PdTi2O6 (P42/mnm) by r2SCAN+U -> B0 232 GPa
Au4Hf3O8 (R-3m) by r2SCAN meta-GGA -> B0 130 GPa